Calculated properties

[GGA-PBEsol] CuHg3S4 (Pmm2), +1% isotropic strain within the (010) plane: cell volume per atom = 23.1 A^3/atom
[SevenNet-l3i5 (machine-learned potential)] W2MoN3 (P-6m2): cell volume per atom = 10.4 A^3/atom
[GGA-PBE] AsTaSe4 (Cmmm): cell volume per atom = 25.4 A^3/atom
[MS2] ordered CoGe0.25Si0.75 (R3) (remark: doubtful: it includes the strain energy of another functional's geometry): formation energy from the elements = -0.39 eV/atom
[GGA-PBEsol] MoPt (P-6m2), (0001) in-plane biaxial strain of -3%, no out-of-plane cell relaxation: electronic DOS in a window of about ±0.2 eV centered on the Fermi energy = 0.719 states/eV per atom, mean magnitude of the group velocity on the Fermi surface = 6.058 10⁵ m/s, strain energy Es = 63.93 meV atom⁻¹, mean biaxial stress (tension positive) = -24.28 GPa
[LDA] ordered Ge0.75Si0.25 (P-3m1), -1% isotropic strain within the (11-20) plane: cell length a = 3.900 Å, lattice parameter c = 12.81 Å, ρ = 4.803 g/cm^3, average nearest-neighbor distance = 2.386 Å, min. Ge–1NN distance = 2.379 Å, first-shell Ge bond distance (max.) = 2.429 Å
[SevenNet-0 (machine-learned potential)] SnGeSiTe6 (Cc) (remark: doubtful: it relaxed to a cell whose proportions differ from the given one's by over 8%; without LO-TO splitting): highest phonon wavenumber at q = 0 (without LO–TO splitting) = 324 1/cm
[GGA-PBEsol] MoSSe, 2D sheet (remark: doubtful): IP = 5.31 eV
[BLYP+D3] Mg2Zn2S3Se (P3m1), +0.8% biaxial strain in the (10-10) plane: cell volume per atom = 22.5 A^3/atom
[GGA-PBE] NiIrCo (P3m1), +1.5% shear strain between [0001] and [11-20] (remark: doubtful): magnetization M = 0.00 μB/atom
[GGA-PBE] GaAlAsSb (P3m1), +3.6% uniaxial strain along [1-100], other dimensions held: frequency of the lowest Γ-point optical mode (negative values denote imaginary frequencies) = 49.72 1/cm
[rSCAN] NiMoAl10 (P312), -1.5% isotropic strain within the (0001) plane: electronic DOS in a window of about ±0.4 eV centered on the Fermi energy = 0.469 states/eV per atom